Computed values

amorphous SiO₂ with 4.1 OH/nm², Mo(CO)6 adsorbed on a full inhibitor layer of butylphosphonic acid (bound by BuPO3H2 + OH* → PC4H10O3* + H2O; 3.4 per nm²), less one molecule per cell,, surface cell area 1.45 nm² | transition-state theory on HSE06-D3(BJ)//r2SCAN+rVV10 (remark: not checked against measurements; one patch of a glass that a learned potential made; the slab has a lower form; with estimated vibrations) | Arrhenius E_des for intact molecular desorption at 250 °C: 0.79 eV | decadic logarithm of the molecular desorption rate constant in s⁻¹ at 150 °C: 7.0 | decadic logarithm of the molecular desorption rate constant in s⁻¹ at 250 °C: 8.8 | decadic logarithm of the molecular desorption rate constant in s⁻¹ at 350 °C: 10.0